| Formula | Case | Theory | Net number of unpaired spins (1 Å apart) | Net number of unpaired spins (1.1 Å apart) | Net number of unpaired spins (1.2 Å apart) | Net number of unpaired spins (1.3 Å apart) | Net number of unpaired spins (1.4 Å apart) | Net number of unpaired spins (1.5 Å apart) |
|---|---|---|---|---|---|---|---|---|
| single gas-phase pair of neutral Rh and Sb atoms | lowest electronic state found, spin-unrestricted | scalar-relativistic r²SCAN | 2 | 2 | 2 | 2 | 2 | 0.00 |